O3-NaCrO2 [R-3m, #166]
functional: PBE
net magnetic moment μ: 0.75 Bohr magnetons per atom